Calculated properties

Within r²SCAN-D4/SMD//B3LYP-D4 with 12 explicit outer waters, the aqueous half-reaction [Ru(NH3)(H2O)5]⁴⁺ + e⁻ ⇌ [Ru(NH3)(H2O)5]³⁺ (remark: the method's mean absolute error on like measurements is 0.30 V) is found to have a standard reduction potential on the SHE scale of 1.33 V.

Within rev-vdW-DF2, an ordered monolayer of the phosphonic acid C6H7O3P (R-PO(OH)2 → RPO3H* + H*, R = phenyl, H* on a surface anion) on bare (-111) surface of the monoclinic polymorph of ZrO2 (areal density 4.51 nm⁻², 2-molecule supercell) (remark: not checked against measurements) is found to have a monolayer formation energy per molecule from the uncoated substrate and the vapor (negative values favorable) of -2.78 eV and a monolayer formation energy per unit area from the uncoated surface and the gas (negative if favourable) of -12.5 eV/nm².

Within rev-vdW-DF2, MoI/t-MoSi2(112) (Si-terminated) is found to have a d_min(Mo–Si), adsorbate Mo to surface Si of 2.49 angstrom, a shortest adsorbate-surface Mo-Mo bond length of 3.23 angstrom and a molybdenum–iodine bond length in the adsorbate of 2.62 angstrom.

O interstitial in amorphous Ga-Zn-O (Ga:Zn = 5:1) (site whose q = 0 optimized structure is a peroxide, cation distances 2.00 Å (Ga) and 2.32 Å (Zn) for one O, 1.89 and 1.93 Å (both Ga) for the other) was studied in HISS (remark: a learned potential made the glass; not checked against measurements, and a related check on crystals missed; a single hole may be bound too weakly; one site in one model), where its transition level ε(0/−1) measured down from the CBM equals 1.36 eV, its transition level ε(−1/−2) measured down from the CBM equals 3.03 eV, its transition level ε(0/−1) measured from the VBM equals 2.90 eV and its transition level ε(−1/−2) measured from the VBM equals 1.22 eV.

Within DFT-r2SCAN, the Si adatom on Si-terminated fluorite NiSi2(311) (unreconstructed, termination with the lowest surface energy) (remark: not checked against measurements; which defect holds an off-stoichiometry is unsure; this ideal face wouldn't be stable in equilibrium) is found to have an E_f,eff (300 °C, stoichiometric bulk reference) of -0.85 eV.

Within DFT-r2SCAN, an indium substitutional on yttrium (In_Y) in yttrium aluminum nitride YAl3N4 (Cm, no. 8) (chemically ordered alloy) is found to have a dNN(In–N) at q = 0 of 2.08 angstrom and a displacement of In from the lattice site in charge state 0 of 0.05 angstrom.

Within ωB97M-V//ωB97X-D3(BJ), the gas-phase dissociative electron attachment e⁻ + TiCl3(NMe2) → TiCl2(NMe2) + Cl⁻ (remark: not checked against measurements) is found to have a 0 K thermochemical threshold energy of 0.35 eV.

Within transition-state theory on ωB97M-V//r²SCAN+rVV10, the reaction [C4H7O2]* + HfCl4 → Cl* + [C4H7O2]HfCl3 at a full inhibitor layer of butanoic acid (bound by nPrCOOH + NH2* → C4H7O2* + NH3; 4.3 per nm²) on amorphous Si3N4 surface with 4.3 NH2 nm⁻² and 4.3 NH nm⁻² (at a gas pressure of 10 Pa, in a 1.16 nm² simulation cell) (remark: not checked against measurements; a higher saddle may lie on the way; an unconfirmed saddle; its edge-sharing tetrahedra may be unusually reactive; one patch of a glass that a learned potential made; the separated products may be too high; the slab has a lower form; with estimated vibrations) is found to have a lg(r_net / s⁻¹) per site, competing pathways excluded, T = 150 °C of -23.0, a lg(r_net / s⁻¹) per site, competing pathways excluded, T = 250 °C of -17.2 and a lg(r_net / s⁻¹) per site, competing pathways excluded, T = 350 °C of -14.7.

An O atom (neighbours Ga at 1.82 Å (which has 4 O), Zn at 1.92 Å (4 O), In at 2.10 Å (4 O); 2.59 Å from the defect) at an O vacancy holding one H (charge -1; as H on metal; the missing O was bonded to 2 In, 1 Ga and 1 Zn; nearest metals In at 1.3 Å, In at 2.1 Å, Ga at 2.3 Å, Zn at 2.7 Å and Ga at 3.4 Å) in amorphous InGaZnO4 (cooled at 3 K/ps) was studied in DFT-r2SCAN (remark: such values missed their lab check; a learned potential made the glass; metals trap two of the electrons, and in HSE06 such forms are almost never as stable as charge +1), where its ¹⁷O QCC (C_Q) equals 4.77 MHz and its ηQ equals 0.50.

An O atom (bonded to 3 Al at 1.77 to 2.12 Å; 2.8 Å from the defect's centre; 2.7 Å into the amorphous Al2O3 from the interface) at an O vacancy (charge 0; 3.3 Å into the amorphous Al2O3 from the interface) in a stack of Al2O3/In0.5Ga0.5As(001) stack (cation-terminated substrate) was studied in HSE06 ΔSCF (remark: atoms' shifts narrowly missed their lab check; one small model of the interface; the alloy is an ordered stand-in), where its O 1s CLS vs. mean BE inside defect-free a-Al2O3 equals -0.92 eV.

the reaction Rh(cod)(Cp)* + O* → Rh(cyclo[CCHCHCHCH])(cod)* + OH* on Rh(111) precovered with 7.6 O per nm² (1.57 nm² cell, cod: 1,5-cyclooctadiene) was studied in RPBE//rev-vdW-DF2 (remark: the layer rearranges into a higher form than its reference, and a lower one may exist; the search may have missed a lower arrangement of the layer), where its Ea relative to separately adsorbed reactants equals 0.82 eV.

Within rev-vdW-DF2//r²SCAN+rVV10, the reaction [C4H9S]* + MoCp2H2 → H* + [C4H9S]MoH(C5H5)2* (MoCp2H2 = bis(cyclopentadienyl)dihydridomolybdenum) at a full inhibitor layer of butanethiol (bound by BuSH → C4H9S* + ½ H2; 5.9 per nm²), less one molecule per cell, on clean Mo(110) surface (supercell area of 1.54 nm²) (remark: not checked against measurements) is found to have a ΔEr for forming the adsorbed products from the non-interacting reactants of -0.08 eV and an overall energy change of reaction from isolated reactants to isolated products of 1.64 eV.

the gas-phase reaction Si(CH3)3(OC(CF3)(CHC(CF3)(O))) → Hhfac + Si(CH2)(CH3)2 (Hhfac: hexafluoroacetylacetone (enol)) was studied in CCSD(T)//ωB97M-V (remark: the same calculation in ωB97M-V missed its lab check on main-group barriers), where its enthalpy barrier at 298 K for one step equals 303.7 kJ mol⁻¹.

Within ωB97M-V//ωB97X-D3(BJ), the gas-phase dissociation SF4Br⁺ (in loosely held pieces) → SF4 + Br⁺ (remark: not checked against measurements) is found to have an energy change on dissociation at 0 K of 2.42 eV.

the gas-phase dissociative ionization e⁻ + Rh(Me-amd)(CO) → Rh(CO)⁺ + Me-amd + 2 e⁻ (Me-amd: N,N'-dimethylacetamidinato) was studied in r²SCAN-D4//ωB97X-D3(BJ) (remark: not checked against measurements), where its 0 K thermochemical threshold energy equals 11.20 eV.

Within r²SCAN+rVV10, AlCl3 adsorbed on monolayer MoS2 (freestanding) (intact molecule, surface coverage 0.72 nm^-2) (remark: not checked against measurements) is found to have an Ead referenced to 0.5 Al2Cl6 of -0.03 eV.

the gas-phase DEA reaction TaFCl + e⁻ → TaF + Cl⁻ was studied in CCSD(T)//ωB97X-D3(BJ) (remark: not checked against measurements; a ground state's spin is unsure; spin-contaminated), where its 0 K thermochemical threshold energy equals 1.33 eV.

Within DFT-PBEsol, InP (indium(III) phosphide) (F-43m, no. 216) (stretched along [111], otherwise unconstrained) (remark: the same calculation in r2SCAN missed its lab check) is found to have an ideal tensile strength σ_ideal at the first Cauchy stress maximum of 12.5 GPa.

Within RPBE on r²SCAN geometries, Ta-site In at the energy barrier top for 1/2[1-11] shear on (110) in Ta (tantalum metal) (Im-3m, no. 229) (remark: not checked against measurements) is found to have a segregation energy at the site closest to the fault plane (negative = bound) of -0.007 eV.

Within DFT-r2SCAN, Al at the Σ3 (111)[1-10] symmetric tilt grain boundary in fcc Cu (substituting for Cu on the boundary plane, one solute atom per 0.66 nm²) (remark: this method missed its lab check) is found to have an impurity segregation energy with respect to the substitutional position in bulk Cu (negative = attractive) of 0.00 eV.

Within r²SCAN+rVV10, the reaction [C4H10O3P]H* + Hf(NMe2)4 → [C4H10O3P]Hf(NMe2)3* + HNMe2 (Hf(NMe2)4 = tetrakis(dimethylamido)hafnium) at a full inhibitor layer of butylphosphonic acid (bound by BuPO3H2 → PC4H10O3* + ½ H2; 5.7 per nm²), less one molecule per cell, on bare Ru(0001) (1.57 nm² cell) (remark: not checked against measurements; a chelated product may be lower; a product has no bond to the surface, and might desorb; the reference layer relaxed to a lower form) is found to have a ΔEr for forming the adsorbed products from the non-interacting reactants of -0.80 eV.

*CH3NH2 → *CH3NH + *H on the Al/Ni-terminated NiAl(110) facet was studied in optB88-vdW//rev-vdW-DF2 (remark: the same calculation in rev-vdW-DF2 missed its lab check), where its activation energy from the adsorbed reactant equals 1.11 eV and its saddle-point energy with respect to the gaseous reactant equals 0.01 eV.

Within ωB97M-V/SMD//B3LYP-D4 with 12 explicit outer waters, C10H16N2O8(aq) ⇌ H⁺(aq) + C10H15N2O8⁻(aq) (ligand, in any protonation state: ethylenediaminetetraacetate) (remark: the method's mean absolute error on like measurements is 1.1 log units) is found to have a pK_a at 25 °C of 0.4 and a standard Gibbs free energy of reaction at 25 °C of 2.4 kJ mol⁻¹.

monoclinic (P21/c) ZrO2 with C on 3.12% of the cation sites (stress-free, one quasi-random Zr31CO64 cell) was studied in DFT-r2SCAN (remark: not checked against measurements), where its energy relative to the polar orthorhombic Pca2_1 phase equals -52.4 meV per formula unit.

Within transition-state theory on CCSD(T)//PBE0-D3(BJ), the gas-phase reaction GaCl2(OtBu) → GaCl2(OH) + Me2C=CH2 (remark: not checked against measurements) is found to have a log10 of the high-pressure-limit unimolecular rate constant k∞ in s⁻¹ at 200 °C of -11.7, a log10 of the high-pressure-limit unimolecular rate constant k∞ in s⁻¹ at 300 °C of -7.2 and a log10 of the high-pressure-limit unimolecular rate constant k∞ in s⁻¹ at 400 °C of -4.0.

Within rev-vdW-DF2, Mo(NH2)F3* + H* → Mo(NH2)F2* + HF* on the Mo/N-terminated β-Mo2N(001) surface is found to have a Mo-F separation at the saddle point for the dissociating bond of 3.11 angstrom, a r(F···H) of the newly forming bond in the transition structure of 0.98 angstrom, a magnitude of the imaginary vibrational wavenumber at the saddle point, slab kept rigid of 47 cm⁻¹, a net adsorbate charge at the transition state from Bader analysis of -1.03 e and a ZPE correction to the forward barrier of 0.07 eV.

Within RPBE//r²SCAN+rVV10, the etch step (*Si)SiF3 → *SiF + SiF2(g) (SiF2 leaving; once the site has reacted with 2 F2) on Si(111) with every top Si atom bearing a single F (cell area 1.15 nm²) (remark: r2SCAN+rVV10 missed its lab check on desorption; an adsorbed atom starts beneath the surface) is found to have an overall reaction energy to the desorbed products of 0.94 eV and a product desorption energy of -0.22 eV.

Within DFT-r2SCAN, tetragonal P42/nmc ZrO2 with Si and Sn substituting 6.25% and 6.25% of the cations, respectively (zero external stress, random alloy modelled by one Zr28Si2Sn2O64 SQS) (remark: not checked against measurements; the tetragonal cell is distorted, and is tetragonal only on average) is found to have a shortest lattice parameter of the pseudocubic cell of 5.063 angstrom, a bpc (apc ≤ bpc ≤ cpc) of 5.075 angstrom and a largest pseudocubic lattice parameter of 5.280 angstrom.

Within DFT-r2SCAN, vacancy-mediated aluminum diffusion on the zinc sublattice in zincite (zinc(II) oxide) (path: the lowest for long-range travel within one plane, charge -1) (remark: not checked against measurements) is found to have a migration energy ΔEm of 1.87 eV.

An O atom (neighbours In at 2.04 Å (which has 5 O), In at 2.22 Å (5 O), In at 2.24 Å (6 O); 2.84 Å from the defect) at an O vacancy holding one H (charge -1; as H on metal; the missing O was bonded to 4 In; nearest metals In at 2.2 Å, In at 2.4 Å, In at 2.5 Å, In at 2.6 Å and In at 2.6 Å) in amorphous In-Ga-Zn-O (In:Ga:Zn = 10:1:1) was studied in HSE06 on r²SCAN geometries (remark: such values missed their lab check; a learned potential made the glass; it may ionize in a larger cell; metals trap two of the electrons, and in HSE06 such forms are almost never as stable as charge +1), where its ¹⁷O QCC (C_Q) equals 4.55 MHz and its ηQ equals 0.60.

One NO molecule in phosphosilicate glass (PSG) with P:Si = 1:8 (Si32P4O74 model) (at the minimum-energy site of one simulation cell, centre 2.73 Å from the closest atom of the guest-free glass, closest contact N···O = 2.63 Å) was studied in r²SCAN on r²SCAN+rVV10 geometries (remark: not checked against measurements; the glass is a bond-switching model; the search can miss sites where the gas takes an electron or reacts), where its E_sol (vs. free gas, < 0 if bound) equals -0.10 eV.

oxygen vacancy with 2 incorporated hydrogen atoms near the interface of amorphous HfO2 on amorphous InGa3Zn2O8 (z = 2.5 Å into amorphous InGa3Zn2O8, with z = 0 at interface 1) was studied in HISS (remark: one site in one model; the glass itself may hold the carrier; the passivant doesn't stay bonded at the defect; includes a wider rearrangement of the stack; the same calculation in HSE06 missed its lab check), where its Et − Ev (+4/+2), a-InGa3Zn2O8 equals 3.34 eV.